Calculated properties

Ge–Si bond cleavage in Ge(OH)3-SiH3 (SiGe cluster model) by OH⁻ and N(CH3)4⁺ in aqueous solution, 3 further explicit waters, etchant at 1 mol/L, its parts already together, associative path by r²SCAN-D4/SMD//B3LYP-D4 (remark: this method missed its lab check) -> G_rel of the reactant complex (RC) at 25 °C, with the infinitely separated reactants set to zero -12.3 kJ mol⁻¹, Gibbs energy of activation Δ‡G for TS1 measured from the isolated reactants (formation of the Ge-O bond, 25 °C) 18.6 kJ mol⁻¹, ΔG for forming the first intermediate, an adduct, from the separate reactants at 25 °C 0.2 kJ mol⁻¹, free energy of the second transition state (Ge–Si bond breaking) relative to the isolated reactants at 25 °C 74.5 kJ mol⁻¹, free energy of intermediate 2, with the bond cleaved and a new group on the centre, relative to the isolated reactants at 25 °C 66.7 kJ mol⁻¹, free energy of the H-transfer transition state TS3 relative to the isolated reactants at 25 °C 62.1 kJ mol⁻¹
aqueous oxidation of the Si-H bond of SiH(GeH3)2-H (a SiGe cluster model) by H2O2 with F⁻, 3 further explicit waters, etchant at 1 mol/L, its parts already together, multistep oxidation by ωB97M-V/C-PCM//B3LYP-D4 (remark: this method missed its lab check) -> G_rel of the reactant complex (RC) at 25 °C, with the infinitely separated reactants set to zero 32.4 kJ mol⁻¹, ΔG_TS1 vs. isolated reactants (Si–O bond making plus 2 H transfers, T = 25 °C) 75.3 kJ mol⁻¹, Gibbs free energy change for forming the intermediate adduct from the separated reactants at 25 °C 64.2 kJ mol⁻¹, G(TS2) − G(separated reactants) for H–O bond making, Si–H and O–O bond breaking and H transfer at 25 °C 124.7 kJ mol⁻¹, G(product complex) − G(separated reactants) at 25 °C -385.2 kJ mol⁻¹
scission of the Si-N bond of Si(NHSiH3)3-NH2 (a Si3N4 model cluster) by NH2O⁻ in aqueous solution, 3 further explicit waters, etchant at 1 mol/L, associative path by r²SCAN-D4/SMD//B3LYP-D4 (remark: this method missed its lab check) -> G_rel of the reactant complex (RC) at 25 °C, with the infinitely separated reactants set to zero 6.2 kJ mol⁻¹, ΔG‡(TS1) vs. separated reactants (Si–O formation + H transfer, 25 °C) 55.0 kJ mol⁻¹, ΔG for forming the first intermediate, an adduct, from the separate reactants at 25 °C 25.6 kJ mol⁻¹, ΔG of TS2 vs. separated reactants (H transfer, 25 °C) 28.8 kJ mol⁻¹, ΔG of the second intermediate vs. separated reactants (adduct, 25 °C) -1.3 kJ mol⁻¹
aqueous cleavage of the Si-O bond of Si(CH3)2-O in the ring Si(CH3)2O(SiH2O)2 (a cluster model of a low-k organosilicate) by HF with H3O⁺, 3 further explicit waters, etchant at 1 mol/L, its parts already together, direct path with no adduct by LC-ωPBE-D3(BJ)/SMD//B3LYP-D4 (remark: this method missed its lab check) -> G_rel of the reactant complex (RC) at 25 °C, with the infinitely separated reactants set to zero 30.7 kJ mol⁻¹, relative Gibbs energy of the TS at 25 °C (Si-F formation, Si-O cleavage and 3 H transfers, separated reactants = 0) 87.6 kJ mol⁻¹, G(product complex) − G(separated reactants) at 25 °C 5.6 kJ mol⁻¹